Relaxed structures from a DFT study of randomly placed W atoms on Cu sites in Cu (Fm-3m); 2.9 per 100 lattice sites

They can include metastable forms, forms that only their symmetry keeps from distorting, and reference structures, such as a clean host or a free molecule. Many lattices were held, and may come from another functional. Learned potentials proposed many of the starting structures, and made any amorphous part.

A periodic cell (202 Cu and 6 W atoms), relaxed in PBEsol with the lattice free:
208
Lattice="3.576 -8.9597 8.919 3.5744 -7.1715 -10.7059 12.5463 5.3916 0.0034" pbc="T T T"
Cu 5.301 -7.105 -8.863
Cu 7.172 -5.314 -8.87
Cu 10.779 -5.347 -8.901
Cu 8.964 -3.559 -8.902
Cu 16.126 -3.55 -8.871
Cu 12.545 -3.538 -8.902
Cu 14.345 -1.76 -8.897
Cu 5.355 -8.978 -7.115
Cu 8.968 -8.972 -7.121
Cu 3.555 -7.157 -7.099
Cu 7.166 -7.157 -7.134
Cu 10.766 -7.171 -7.101
Cu 5.369 -5.352 -7.119
Cu 8.975 -5.357 -7.117
Cu 12.519 -5.373 -7.096
Cu 16.135 -5.388 -7.078
Cu 7.169 -3.564 -7.119
Cu 10.751 -3.571 -7.129
Cu 14.325 -3.564 -7.099
Cu 12.534 -1.777 -7.132
Cu 14.323 0.025 -7.123
Cu 8.943 -10.763 -5.352
Cu 7.162 -8.967 -5.367
Cu 5.377 -7.174 -5.362
Cu 8.956 -7.174 -5.356
Cu 3.589 -5.373 -5.369
Cu 7.17 -5.371 -5.358
Cu 5.381 -3.572 -5.359
Cu 8.961 -3.579 -5.353
Cu 7.182 -1.791 -5.367
Cu 10.743 -1.787 -5.362
Cu 12.504 0.013 -5.38
Cu 5.377 -10.766 -5.331
Cu 10.748 -8.972 -5.335
Cu 12.534 -7.175 -5.324
Cu 16.114 -7.176 -5.326
Cu 10.731 -5.377 -5.333
Cu 14.322 -5.378 -5.334
Cu 12.524 -3.585 -5.341
Cu 16.113 -3.58 -5.333
Cu 14.309 -1.793 -5.348
Cu 8.948 -12.533 -3.579
Cu 7.168 -10.756 -3.564
Cu 10.725 -10.735 -3.562
Cu 14.332 -10.744 -3.56
Cu 5.377 -8.979 -3.577
Cu 8.936 -8.96 -3.577
Cu 16.122 -8.948 -3.553
Cu 3.591 -7.195 -3.579
Cu 7.157 -7.181 -3.581
Cu 10.738 -7.177 -3.57
Cu 14.326 -7.167 -3.554
Cu 17.903 -7.146 -3.559
Cu 5.382 -5.385 -3.591
Cu 8.935 -5.397 -3.57
Cu 12.53 -5.377 -3.563
Cu 16.115 -5.364 -3.565
Cu 3.595 -3.585 -3.593
Cu 7.175 -3.591 -3.58
Cu 10.725 -3.608 -3.574
Cu 14.315 -3.582 -3.561
Cu 5.396 -1.796 -3.579
Cu 8.966 -1.797 -3.59
Cu 12.494 -1.817 -3.566
Cu 7.207 0.001 -3.618
Cu 10.736 0.001 -3.582
W 14.307 0.011 -3.561
Cu 12.485 1.827 -3.582
Cu 12.54 -8.963 -3.55
Cu 7.149 -16.09 -1.775
Cu 8.899 -14.271 -1.779
Cu 7.135 -12.508 -1.779
Cu 10.732 -12.535 -1.78
Cu 14.347 -12.49 -1.754
Cu 8.95 -10.753 -1.775
Cu 5.356 -10.737 -1.781
Cu 12.53 -10.741 -1.774
Cu 16.136 -10.715 -1.774
Cu 7.16 -8.964 -1.789
Cu 10.738 -8.965 -1.785
Cu 14.332 -8.952 -1.775
Cu 17.913 -8.928 -1.766
Cu 5.38 -7.178 -1.796
Cu 8.965 -7.189 -1.787
Cu 12.529 -7.166 -1.783
Cu 16.122 -7.15 -1.778
Cu 3.609 -5.403 -1.787
Cu 7.18 -5.414 -1.792
Cu 10.733 -5.383 -1.789
Cu 14.328 -5.368 -1.79
Cu 1.739 -3.604 -1.779
Cu 5.421 -3.634 -1.794
Cu 8.949 -3.599 -1.797
Cu 12.522 -3.598 -1.777
Cu 16.123 -3.572 -1.782
Cu 7.192 -1.798 -1.817
Cu 10.725 -1.827 -1.795
Cu 14.314 -1.817 -1.773
Cu 5.442 0.032 -1.838
Cu 8.971 -0.011 -1.798
Cu 12.478 -0.017 -1.775
Cu 10.724 1.813 -1.789
Cu 12.508 3.608 -1.81
W 3.562 -1.79 -1.687
Cu 7.129 -14.297 0.024
Cu 8.944 -12.528 0.017
Cu 7.157 -10.743 0.006
Cu 10.743 -10.744 0.009
Cu 14.324 -10.713 0.014
Cu 5.376 -8.955 -0.008
Cu 8.949 -8.962 -0.002
Cu 12.519 -8.946 -0.008
Cu 16.124 -8.941 0.009
Cu 3.58 -7.177 -0.01
Cu 7.172 -7.184 0
Cu 10.742 -7.167 0.004
Cu 14.323 -7.15 -0.009
Cu 17.902 -7.133 0.009
Cu 5.403 -5.412 0.012
Cu 8.96 -5.396 -0.001
Cu 12.523 -5.368 -0.013
Cu 16.112 -5.347 -0.002
Cu 3.571 -3.704 0.014
Cu 7.209 -3.626 -0.008
Cu 10.721 -3.585 0.001
Cu 14.323 -3.588 0.003
Cu 5.517 -1.859 -0.004
Cu 1.633 -1.827 0.012
Cu 8.933 -1.804 -0.002
Cu 12.516 -1.811 -0.007
W 3.592 0.018 0.001
Cu 7.181 0.007 0.006
Cu 10.713 -0.03 -0.01
Cu 14.311 -0.034 -0.011
Cu 8.966 1.818 0.007
Cu 12.51 1.762 -0.023
Cu 5.422 1.858 0.019
Cu 10.781 3.639 0.003
W 3.586 -1.775 1.703
Cu 7.154 -12.516 1.792
Cu 5.365 -10.73 1.775
Cu 8.954 -10.736 1.79
Cu 12.546 -10.743 1.778
Cu 7.165 -8.955 1.795
Cu 10.749 -8.955 1.785
Cu 14.313 -8.934 1.767
Cu 5.367 -7.176 1.776
Cu 8.966 -7.179 1.791
Cu 12.535 -7.15 1.773
Cu 16.113 -7.137 1.761
Cu 3.567 -5.412 1.802
Cu 7.191 -5.399 1.789
Cu 10.745 -5.365 1.777
Cu 14.314 -5.356 1.768
Cu 1.74 -3.636 1.793
Cu 5.407 -3.645 1.79
Cu 8.952 -3.588 1.789
Cu 12.526 -3.569 1.77
Cu 16.129 -3.567 1.776
Cu 7.176 -1.82 1.813
Cu 10.727 -1.79 1.78
Cu 14.334 -1.804 1.771
Cu 12.542 -0.054 1.785
Cu 5.465 0.043 1.838
Cu 8.933 -0.018 1.805
W 10.775 1.788 1.816
Cu 12.548 -8.947 3.538
Cu 14.332 -7.144 3.537
Cu 17.889 -7.127 3.54
Cu 12.544 -5.344 3.54
Cu 16.095 -5.344 3.541
Cu 10.75 -3.551 3.549
Cu 14.326 -3.557 3.547
Cu 7.157 -10.735 3.573
Cu 5.359 -8.955 3.568
Cu 8.955 -8.956 3.571
Cu 3.572 -7.17 3.564
Cu 7.148 -7.159 3.555
Cu 10.757 -7.146 3.555
Cu 5.374 -5.385 3.568
Cu 8.964 -5.356 3.553
Cu 3.575 -3.62 3.583
Cu 7.165 -3.588 3.575
Cu 8.953 -1.798 3.589
Cu 12.539 -1.792 3.575
Cu 10.745 -0.03 3.61
Cu 14.321 -0.004 3.58
Cu 5.334 -10.755 5.328
Cu 5.357 -7.15 5.337
Cu 8.941 -7.136 5.294
Cu 12.577 -7.137 5.304
Cu 7.164 -5.352 5.33
Cu 10.766 -5.312 5.306
Cu 14.316 -5.328 5.332
Cu 16.096 -3.557 5.331
Cu 12.548 -3.544 5.345
Cu 14.33 -1.769 5.35
Cu 7.15 -8.951 5.352
Cu 3.57 -5.385 5.355
Cu 8.954 -3.568 5.35
Cu 10.745 -1.797 5.381
Cu 5.286 -8.912 7.092
Cu 3.563 -7.128 7.141
Cu 7.169 -7.103 7.086
W 10.762 -7.107 7.09
Cu 8.941 -5.317 7.129
Cu 12.584 -5.306 7.128
Cu 14.358 -3.523 7.134

A periodic cell (202 Cu and 6 W atoms), relaxed in PBEsol with the lattice free:
208
Lattice="3.5745 -7.1714 -10.7389 -10.7415 3.5642 -7.1509 7.1637 10.7335 -3.5589" pbc="T T T"
Cu 0 7.114 -21.432
Cu -3.573 1.754 -19.654
Cu -1.827 3.567 -19.635
Cu -0.017 5.34 -19.637
Cu -5.398 -1.809 -17.866
Cu -3.599 -0.037 -17.859
Cu -3.603 3.553 -17.868
Cu -1.813 5.351 -17.864
Cu -0.018 7.131 -17.86
Cu -1.845 1.756 -17.84
Cu -0.035 3.569 -17.841
Cu 1.768 5.345 -17.834
Cu -5.399 -3.609 -16.075
Cu -7.178 -1.819 -16.096
Cu -3.604 -1.814 -16.068
Cu -5.392 -0.03 -16.087
Cu -1.833 -0.026 -16.06
Cu -3.617 1.763 -16.078
Cu -0.015 1.767 -16.09
Cu 3.602 1.764 -16.089
Cu -1.817 3.549 -16.091
Cu 1.796 3.556 -16.093
Cu 5.391 3.553 -16.088
Cu -3.605 5.348 -16.101
Cu -0.028 5.343 -16.084
Cu 3.603 5.349 -16.095
Cu -1.825 7.134 -16.095
Cu 1.785 7.133 -16.084
Cu -0.031 8.922 -16.094
Cu -3.591 -3.61 -14.309
Cu 0.022 -3.588 -14.298
Cu -5.397 -1.816 -14.308
Cu -1.784 -1.792 -14.294
Cu 1.804 -1.787 -14.3
Cu -7.194 -0.027 -14.328
Cu -3.607 -0.011 -14.294
Cu 0.021 0 -14.322
Cu 3.592 -0.016 -14.309
Cu -5.405 1.772 -14.321
Cu -1.799 1.776 -14.322
Cu 1.807 1.776 -14.322
Cu 5.385 1.765 -14.305
Cu 0.001 3.546 -14.33
Cu 3.604 3.549 -14.321
Cu -3.614 3.561 -14.333
Cu 7.163 3.568 -14.298
Cu -1.82 5.32 -14.325
Cu 1.807 5.325 -14.342
Cu 5.385 5.349 -14.309
Cu -3.603 7.123 -14.311
Cu -0.033 7.122 -14.333
Cu 3.633 7.145 -14.345
Cu -1.812 8.922 -14.295
Cu 1.779 8.932 -14.334
Cu -1.758 -3.595 -12.551
Cu -3.571 -1.82 -12.565
Cu -1.804 3.548 -12.551
Cu -0.006 5.305 -12.552
Cu -1.815 7.089 -12.553
Cu 0.004 -5.393 -12.519
Cu 1.797 -3.587 -12.513
Cu 0.023 -1.79 -12.533
Cu 3.585 -1.782 -12.504
Cu -5.407 -0.016 -12.548
Cu -1.758 0.011 -12.549
Cu 1.795 0.003 -12.529
Cu 5.377 -0.014 -12.515
Cu -7.174 1.752 -12.528
Cu -3.604 1.801 -12.549
Cu 0.02 1.793 -12.54
Cu 3.591 1.776 -12.526
Cu 7.159 1.777 -12.511
Cu 5.388 3.55 -12.527
Cu -5.411 3.554 -12.528
Cu 1.813 3.561 -12.538
Cu 8.943 3.564 -12.502
Cu -3.621 5.316 -12.546
Cu 3.625 5.326 -12.532
Cu 7.164 5.352 -12.517
Cu -5.413 7.128 -12.543
W 1.822 7.125 -12.541
Cu 5.387 7.131 -12.52
Cu -3.628 8.912 -12.541
Cu -0.02 8.929 -12.529
Cu -1.817 10.739 -12.521
Cu 0.015 -3.61 -10.755
Cu -1.744 -1.815 -10.757
W -3.563 0 -10.753
Cu -1.807 5.327 -10.763
Cu -3.689 7.064 -10.766
Cu 0.048 7.102 -10.758
Cu 1.801 -5.393 -10.739
Cu 3.568 -3.584 -10.735
Cu 1.785 -1.791 -10.741
Cu 5.363 -1.804 -10.729
Cu -7.184 -0.016 -10.741
Cu 0.009 0.005 -10.746
Cu 3.573 -0.003 -10.736
Cu -8.973 1.767 -10.745
Cu -5.413 1.79 -10.73
Cu -1.757 1.822 -10.744
Cu 1.794 1.786 -10.741
Cu 5.374 1.773 -10.74
Cu -7.2 3.554 -10.724
Cu -3.604 3.565 -10.748
Cu 0.021 3.58 -10.741
Cu 3.601 3.553 -10.738
Cu 7.145 3.575 -10.733
Cu -5.43 5.328 -10.747
Cu 1.829 5.322 -10.73
Cu 5.378 5.354 -10.723
Cu 8.939 5.351 -10.725
Cu 3.612 7.146 -10.702
Cu 7.169 7.135 -10.725
Cu -5.371 8.929 -10.714
W -1.845 8.857 -10.666
Cu 1.798 8.958 -10.701
Cu -3.624 10.738 -10.688
Cu -0.01 10.72 -10.686
Cu -1.801 12.493 -10.681
Cu 1.78 -3.596 -8.963
Cu 0.012 -1.817 -8.966
Cu 3.563 -1.802 -8.958
Cu 1.784 -0.007 -8.961
Cu 5.349 -0.014 -8.955
Cu -3.569 1.816 -8.953
Cu 3.594 1.775 -8.964
Cu -5.418 3.582 -8.955
Cu -3.538 -1.803 -8.943
Cu -5.388 -0.023 -8.944
Cu -1.739 0.001 -8.94
Cu -7.208 1.768 -8.94
Cu 0.015 1.802 -8.943
Cu -8.961 3.555 -8.916
Cu -1.777 3.605 -8.949
Cu 1.818 3.551 -8.945
Cu 5.364 3.567 -8.944
Cu -3.631 5.313 -8.93
Cu 0.04 5.344 -8.949
Cu -7.171 5.355 -8.903
Cu 3.584 5.354 -8.944
Cu 7.152 5.359 -8.932
Cu -5.386 7.118 -8.908
Cu 1.798 7.137 -8.935
Cu 8.939 7.145 -8.934
W -1.823 7.157 -8.929
Cu 5.39 7.152 -8.925
Cu 3.587 8.918 -8.924
Cu -3.687 8.963 -8.853
Cu 0.067 8.965 -8.866
Cu -1.811 10.731 -8.872
Cu 1.839 10.729 -8.885
Cu -0.02 12.507 -8.881
Cu -1.759 -1.817 -7.161
Cu 1.783 -1.808 -7.172
Cu -3.546 -0.024 -7.162
Cu 0.018 -0.026 -7.171
Cu 3.567 -0.018 -7.171
Cu -1.798 1.798 -7.17
Cu 1.818 1.778 -7.178
Cu 5.341 1.773 -7.166
Cu 0.017 3.596 -7.164
Cu 3.579 3.572 -7.164
Cu 5.352 5.362 -7.172
W -5.357 1.807 -7.128
Cu -7.204 3.576 -7.118
Cu -3.556 3.61 -7.129
Cu -5.394 5.339 -7.109
Cu -1.768 5.338 -7.092
Cu 1.815 5.363 -7.148
Cu -3.638 7.131 -7.088
Cu 0.053 7.144 -7.111
Cu 3.592 7.147 -7.145
Cu 7.154 7.15 -7.141
Cu 1.837 8.928 -7.106
Cu 5.379 8.932 -7.134
Cu -1.795 8.956 -7.101
Cu 0.024 10.737 -7.109
Cu 3.611 10.718 -7.117
Cu -0.001 -1.8 -5.374
Cu -1.796 -0.032 -5.366
Cu 1.81 -0.03 -5.371
W 0.02 1.789 -5.358
Cu 3.556 1.778 -5.372
Cu 1.827 3.604 -5.353
Cu 3.604 5.378 -5.353
Cu -1.768 7.152 -5.365
Cu 5.376 7.159 -5.352
Cu -3.526 1.79 -5.333
Cu -5.362 3.594 -5.308
Cu -1.786 3.594 -5.325
Cu -3.584 5.38 -5.325
Cu 0.029 5.361 -5.337
Cu 1.828 7.138 -5.326
Cu 3.606 8.934 -5.336
Cu 7.159 8.935 -5.326
Cu 5.384 10.723 -5.331
Cu -5.343 1.783 -3.567
Cu 3.592 3.58 -3.555
Cu 0.009 -0.031 -3.55
Cu -1.777 1.78 -3.527
Cu 1.812 1.796 -3.538
Cu 0.021 3.603 -3.531
Cu 1.815 5.369 -3.546
Cu 3.602 7.154 -3.547
Cu 5.362 8.96 -3.545
Cu 0.015 1.785 -1.77
Cu 1.8 3.583 -1.759

A periodic cell (202 Cu and 6 W atoms), relaxed in PBEsol with the lattice free:
208
Lattice="0.0039 7.1388 10.7048 0.0032 -10.714 7.1403 14.3987 -0.0006 0.0054" pbc="T T T"
Cu 0.001 -1.792 1.738
Cu 1.764 0.099 1.736
W 3.57 -1.768 1.813
Cu 7.186 -1.777 1.794
Cu 10.762 -1.789 1.765
Cu 5.442 0.039 1.792
Cu 8.989 0.003 1.788
Cu 12.576 0.028 1.762
W 1.855 -1.788 3.545
Cu 1.816 -5.365 3.579
Cu 12.562 -5.337 3.586
Cu 3.664 -3.659 3.615
Cu 0.008 -3.622 3.574
Cu 7.216 -3.568 3.579
Cu 10.756 -3.583 3.573
Cu 5.433 -1.785 3.606
Cu 9 -1.786 3.577
W 12.606 -1.793 3.577
Cu 7.224 -0.002 3.585
Cu 10.765 0.012 3.577
Cu 3.656 0.094 3.625
Cu 14.397 0.051 3.582
Cu 1.802 1.798 3.582
Cu 5.455 1.8 3.588
Cu 8.989 1.8 3.589
Cu 12.559 1.776 3.583
Cu 1.808 -7.088 5.394
Cu 5.434 -7.142 5.366
Cu 8.984 -7.149 5.369
Cu 12.576 -7.129 5.352
Cu 3.634 -5.382 5.392
Cu 7.223 -5.363 5.36
Cu 10.767 -5.36 5.365
Cu 14.391 -5.353 5.391
Cu 1.825 -3.619 5.393
Cu 5.435 -3.587 5.379
Cu 8.991 -3.574 5.367
Cu 12.58 -3.59 5.394
Cu 3.643 -1.793 5.388
Cu 7.22 -1.786 5.376
Cu 10.773 -1.785 5.385
Cu 14.384 -1.789 5.427
Cu 1.817 0.046 5.387
Cu 5.432 0.016 5.374
Cu 8.999 0.003 5.369
Cu 12.582 0.024 5.397
Cu 3.621 1.811 5.393
Cu 7.216 1.793 5.368
Cu 10.788 1.791 5.369
Cu 14.385 1.788 5.385
Cu 1.8 3.542 5.388
Cu 5.417 3.568 5.369
Cu 12.584 3.564 5.369
Cu 7.214 -10.706 7.141
Cu 1.796 -8.914 7.094
Cu 5.444 -8.923 7.147
Cu 8.999 -8.929 7.143
Cu 12.558 -8.911 7.137
Cu 10.784 -7.141 7.14
Cu 14.377 -7.138 7.142
Cu 5.439 -5.366 7.143
Cu 12.565 -5.38 7.138
Cu 3.629 -3.582 7.148
Cu 1.824 -1.785 7.127
Cu 3.63 -0.001 7.131
Cu 7.204 0 7.141
Cu 5.421 1.793 7.15
Cu 8.999 1.785 7.142
Cu 7.216 3.571 7.14
Cu 10.788 3.571 7.143
Cu 3.631 -7.153 7.156
Cu 7.208 -7.145 7.154
Cu 1.811 -5.364 7.187
Cu 8.997 -5.362 7.151
Cu 7.212 -3.578 7.153
Cu 10.782 -3.582 7.15
Cu 14.397 -3.586 7.153
Cu 5.433 -1.791 7.154
Cu 8.992 -1.79 7.16
Cu 12.576 -1.788 7.162
Cu 0.002 0.008 7.153
Cu 10.785 0.003 7.155
Cu 1.805 1.792 7.176
Cu 12.586 1.798 7.162
Cu 3.615 3.579 7.163
Cu 14.387 3.575 7.155
Cu 3.63 -8.935 8.913
Cu 7.239 -8.91 8.94
Cu 10.776 -8.922 8.935
Cu 14.366 -8.908 8.907
Cu 1.803 -7.204 8.899
Cu 5.425 -7.155 8.931
Cu 12.573 -7.153 8.93
Cu 9.012 -7.132 8.934
Cu 3.644 -5.374 8.904
Cu 7.208 -5.364 8.937
Cu 10.801 -5.358 8.934
Cu 14.367 -5.374 8.904
Cu 5.419 -3.578 8.927
Cu 8.998 -3.585 8.932
Cu 12.59 -3.59 8.906
Cu 1.811 -3.549 8.909
Cu 0.007 -1.796 8.9
Cu 3.625 -1.79 8.919
Cu 7.212 -1.795 8.933
Cu 10.782 -1.801 8.92
Cu 1.826 -0.026 8.901
Cu 5.417 -0.004 8.921
Cu 8.982 -0.004 8.91
Cu 12.59 -0.009 8.914
Cu 3.614 1.767 8.902
Cu 7.209 1.784 8.919
Cu 10.784 1.79 8.916
Cu 14.399 1.784 8.911
Cu 1.802 3.585 8.913
Cu 5.419 3.566 8.917
Cu 8.995 3.573 8.918
Cu 12.582 3.589 8.918
Cu 3.621 5.356 8.927
Cu 7.222 5.359 8.902
Cu 10.778 5.357 8.931
Cu 14.374 5.351 8.919
Cu 3.638 -7.184 10.712
Cu 14.363 -7.182 10.719
Cu 7.212 -7.125 10.719
Cu 10.794 -7.142 10.718
W 1.806 -5.393 10.686
Cu 5.404 -5.361 10.716
Cu 9.004 -5.355 10.717
Cu 12.6 -5.365 10.713
Cu 3.631 -3.561 10.702
Cu 7.2 -3.582 10.713
Cu 10.799 -3.586 10.707
Cu 14.383 -3.569 10.698
Cu 1.817 -1.794 10.706
Cu 5.43 -1.782 10.703
Cu 8.994 -1.804 10.707
Cu 12.577 -1.811 10.663
Cu 0.018 -0.014 10.653
Cu 3.616 -0.006 10.689
Cu 7.219 -0.004 10.701
Cu 10.76 -0.009 10.671
Cu 1.808 1.767 10.651
Cu 5.422 1.774 10.693
Cu 8.99 1.79 10.693
Cu 12.581 1.79 10.659
Cu 3.618 3.537 10.668
Cu 7.208 3.564 10.696
Cu 10.777 3.571 10.693
Cu 14.388 3.556 10.673
Cu 1.788 5.346 10.677
Cu 12.581 5.348 10.708
Cu 5.449 5.361 10.67
Cu 8.978 5.354 10.702
Cu 1.799 3.481 12.438
Cu 9.006 -7.133 12.5
Cu 3.631 -5.376 12.514
Cu 7.197 -5.361 12.498
Cu 10.804 -5.353 12.493
Cu 14.378 -5.368 12.516
Cu 1.815 -3.578 12.494
Cu 5.409 -3.573 12.494
Cu 8.988 -3.59 12.493
Cu 12.596 -3.57 12.492
Cu 0.009 -1.791 12.472
Cu 3.629 -1.769 12.476
Cu 7.205 -1.793 12.488
Cu 10.776 -1.824 12.488
Cu 1.809 0.036 12.459
Cu 5.427 0.003 12.477
Cu 9.009 -0.021 12.486
W 12.578 -0.003 12.47
Cu 0.006 1.785 12.462
Cu 3.631 1.78 12.469
Cu 7.227 1.765 12.482
Cu 10.751 1.798 12.48
Cu 5.442 3.54 12.487
Cu 12.578 3.536 12.463
Cu 8.97 3.58 12.485
Cu 1.807 -5.356 14.278
Cu 5.432 -5.363 14.289
Cu 9.009 -5.353 14.271
Cu 12.566 -5.358 14.286
Cu 3.632 -3.586 14.291
Cu 7.204 -3.57 14.273
Cu 10.796 -3.577 14.282
Cu 14.381 -3.595 14.294
W 1.809 -1.756 14.307
Cu 5.41 -1.783 14.268
Cu 8.998 -1.802 14.275
Cu 12.595 -1.812 14.299
Cu 3.642 0.04 14.265
Cu 7.214 -0.022 14.273
Cu 10.765 -0.009 14.297
Cu 14.389 0.031 14.294
Cu 5.458 1.767 14.28
Cu 8.979 1.773 14.275
Cu 1.803 -3.595 16.07
Cu 5.428 -3.566 16.057
Cu 9.001 -3.571 16.059
Cu 12.581 -3.585 16.078
Cu 3.65 -1.753 16.068
Cu 7.213 -1.788 16.055
Cu 10.79 -1.79 16.065
Cu 14.365 -1.78 16.094
Cu 10.788 -3.575 17.843
Cu 14.375 -3.563 17.831
Cu 3.621 -3.536 17.812
